Simulation summary

r2SCAN+U run on orthorhombic VO2 in Pbca finished: crystallographic density Dx = 4.47 g/cc [measured: VO2 (P21/c): density = 4.65 g/cm³]
DFT-r2SCAN run on Cs6Cu2Si2Te7Se in Cm finished: crystallographic density Dx = 4.32 g/cc, signed distance to the hull of all other phases (positive above) = 30 meV per atom, atomization energy per atom = 3.04 eV/atom
r2SCAN+rVV10 run on hexagonal KNbSe2 in P63/mmc finished: crystallographic density Dx = 5.33 g/cc, signed distance to the hull of all other phases (positive above) = 7 meV per atom, atomization energy per atom = 4.47 eV/atom
DFT-r2SCAN run on tetragonal CaYAlO4 in I4mm finished: crystallographic density Dx = 4.67 g/cc, signed distance to the hull of all other phases (positive above) = 16 meV per atom, atomization energy per atom = 6.52 eV/atom
DFT-r2SCAN run on tetragonal BaCd2Sb2 in I41/amd finished: crystallographic density Dx = 5.25 g/cc, atomization energy per atom = 2.37 eV/atom
DFT-r2SCAN run on rhombohedral Sr4YN3 in R-3m finished: crystallographic density Dx = 4.01 g/cc, signed distance to the hull of all other phases (positive above) = 52 meV per atom, atomization energy per atom = 4.16 eV/atom, N(EF) = 0.20 per eV per atom
DFT-r2SCAN run on tetragonal BeSiSb2 in I-42d finished: crystallographic density Dx = 4.74 g/cc, signed distance to the hull of all other phases (positive above) = 34 meV per atom, atomization energy per atom = 3.36 eV/atom
DFT-r2SCAN run on rhombohedral AcPaO4 in R-3m finished: crystallographic density Dx = 9.69 g/cc, signed distance to the hull of all other phases (positive above) = -113 meV per atom, atomization energy per atom = 7.49 eV/atom
r2SCAN+rVV10 run on CaPbSe2 in P4/mmm finished: crystallographic density Dx = 6.10 g/cc, signed distance to the hull of all other phases (positive above) = 16 meV per atom, atomization energy per atom = 4.17 eV/atom
r2SCAN+U run on trigonal Mg8Ni3O12 in P3112 finished: crystallographic density Dx = 4.28 g/cc, signed distance to the hull of all other phases (positive above) = 67 meV per atom
vdW-DF3-opt2 run on 1T-MoTe2 in P-3m1 finished: crystallographic density Dx = 7.69 g/cc, signed distance to the hull of all other phases (positive above) = 173 meV per atom, N(EF) = 0.36 per eV per atom [measured: MoTe2 (hexagonal, P63/mmc): density = 7.7 g/cm³ (298 K)]
r2SCAN+rVV10 run on CH2O2F2·HF in P21 finished: crystallographic density Dx = 2.17 g/cc, signed distance to the hull of all other phases (positive above) = 87 meV per atom, atomization energy per atom = 4.06 eV/atom
DFT-r2SCAN run on tetragonal ordered Cd0.2Zn0.8O in I-4 finished: crystallographic density Dx = 6.00 g/cc, signed distance to the hull of all other phases (positive above) = 33 meV per atom, atomization energy per atom = 3.64 eV/atom
DFT-r2SCAN run on hexagonal CaC6 in P6/mmm finished: crystallographic density Dx = 2.56 g/cc, signed distance to the hull of all other phases (positive above) = 40 meV per atom, atomization energy per atom = 6.89 eV/atom, N(EF) = 0.22 per eV per atom
r2SCAN+rVV10 run on RaPrCuS3 in Pnma finished: crystallographic density Dx = 6.08 g/cc, signed distance to the hull of all other phases (positive above) = 33 meV per atom
DFT-r2SCAN run on Y4NbN5 in C2/m finished: crystallographic density Dx = 6.35 g/cc, signed distance to the hull of all other phases (positive above) = 54 meV per atom, atomization energy per atom = 6.47 eV/atom, N(EF) = 0.22 per eV per atom
r2SCAN+rVV10 run on rhombohedral Cs2In2O3 in R32 finished: crystallographic density Dx = 5.93 g/cc, signed distance to the hull of all other phases (positive above) = -6 meV per atom, atomization energy per atom = 3.77 eV/atom
r2SCAN+rVV10 run on monoclinic Cu9Sc5Se12 in P2 finished: crystallographic density Dx = 5.78 g/cc, signed distance to the hull of all other phases (positive above) = 29 meV per atom, atomization energy per atom = 4.49 eV/atom
DFT-PBEsol run on rhombohedral Ca2Lu3N4 in R-3m finished: crystallographic density Dx = 7.66 g/cc, signed distance to the hull of all other phases (positive above) = 24 meV per atom, N(EF) = 0.09 per eV per atom
DFT-r2SCAN run on LiSrPO4 in P31c finished: crystallographic density Dx = 3.57 g/cc, atomization energy per atom = 5.52 eV/atom
DFT-r2SCAN run on Mg2Hg in R-3m finished: crystallographic density Dx = 6.22 g/cc, signed distance to the hull of all other phases (positive above) = 123 meV per atom, atomization energy per atom = 1.40 eV/atom, N(EF) = 0.33 per eV per atom
DFT-r2SCAN run on tetragonal Ba4SrO4 in I4/m finished: crystallographic density Dx = 5.43 g/cc, signed distance to the hull of all other phases (positive above) = 111 meV per atom, atomization energy per atom = 4.76 eV/atom, N(EF) = 0.31 per eV per atom
DFT-r2SCAN run on Sr5V3O13 in P-3 finished: crystallographic density Dx = 4.16 g/cc, signed distance to the hull of all other phases (positive above) = -4 meV per atom, atomization energy per atom = 5.91 eV/atom
r2SCAN+U run on rhombohedral AgCu3O2 in R-3m finished: crystallographic density Dx = 6.49 g/cc, signed distance to the hull of all other phases (positive above) = 59 meV per atom